First-principles data

1. Ca<sub>2</sub>ZnTe<sub>3</sub> (space group Immm, #71): PBEsol electron effective mass 0.88 mₑ
2. Se2S (space group P21): HSE06+D3 (remark: doubtful: it relaxed to a cell whose proportions differ from the given one's by over 8%) electron effective mass 0.64 mₑ
3. Zn<sub>6</sub>Hg<sub>2</sub>S<sub>6</sub>TeSe (space group Imm2, #44), +1.6% biaxial (001) strain at constant perpendicular cell length: HSE06 electron effective mass 0.15 mₑ
4. Mg<sub>2</sub>Cd<sub>3</sub>S<sub>4</sub>Te (space group R3m, #160): HSE06 electron effective mass 0.20 mₑ
5. NaLiZnO<sub>2</sub> (space group P3m1, #156), -3.6% strain applied along the [0001] axis: HSE06 electron effective mass 0.32 mₑ
6. Sn<sub>2</sub>PtS<sub>6</sub> (space group C2/m, #12), at 6 GPa: rVV10 electron effective mass 0.42 mₑ
7. TiRuAl<sub>2</sub> (space group F-43m, #216): PBEsol electron effective mass 0.42 mₑ
8. chalcopyrite cadmium tin phosphide (space group I-42d, #122): r2SCAN electron effective mass 0.07 mₑ [lab value: electron mass 0.035 m_e (density-of-states)]
9. Cu2Bi2ZrO4SeS (space group Cmcm): r2SCAN electron effective mass 0.24 mₑ
10. Pb<sub>5</sub>SSe<sub>2</sub>Te<sub>2</sub> (space group R-3m, #166), R-3m ordering, 43% unlike pairs: PBEsol (remark: doubtful) electron effective mass 0.12 mₑ
11. B4SbAsP2 (space group Pm), +4.5% shear strain between [010] and [001]: AM05 (remark: doubtful: the gap is so narrow that the bands may be inverted) electron effective mass 0.31 mₑ
12. CdHfSi<sub>2</sub>O<sub>7</sub> (space group C2, #5): HSE06 electron effective mass 0.49 mₑ